Computed values

With r2SCAN+rVV10, we obtain for Mg4N24OP12Zn4 (Cm, No. 8) a ΔH_f of -0.79 eV/atom.
Calculations on O8Se2Tl3 (R-3m, No. 166) with r2SCAN+rVV10 yield a ΔH_f of -0.87 eV/atom.